Computed values

| compound | symmetry | method | result |
|---|---|---|---|
| PdBi2 | I4/mmm | r²SCAN | root-mean-square band velocity at EF 9.47 10⁵ m/s; ωp,mid/ωp,min 1.2 |
| scandium monogermanide | Cmcm | r²SCAN | root-mean-square band velocity at EF 5.00 10⁵ m/s |
| Heusler Ru2MnGa | - | r²SCAN | root-mean-square band velocity at EF 3.22 10⁵ m/s |
| Mn3AgAu | P4/nmm | r²SCAN | root-mean-square band velocity at EF 5.83 10⁵ m/s |